DFT results

[PBEsol] zinc-blende AlAs in F-43m, Pb substituting for Al, 1 in 27: theoretical max. energy gap near EF = 0.698 eV, theoretical electronic gap between occupied and empty levels = 0.000 eV [measured: undoped AlAs (zincblende, F-43m): band gap = 2.13 eV (300 K, indirect)]
[r2SCAN+rVV10] mercury chromium selenide (HgCr2Se4) in I4_1/amd, tetragonal, point defect Au_Hg, substituted fraction x = 1/4 (remark: doubtful: it includes the strain energy of another functional's geometry): substitution energy E_sub = 0.78 eV
[PBEsol] Ga12Sn3Sb6Te2S in Fmm2, orthorhombic (remark: doubtful: the smearing may have much effect on the result): GH = 25.74 GPa, isotropic Young's modulus in the Voigt–Reuss–Hill (VRH) scheme = 65.20 GPa
[PBEsol] TaCu3 in P4/mmm, tetragonal, point defect V_Cu× (13-fold site), Cu-rich case, periodic cell with 32 atoms: formation energy E_f = 1.46 eV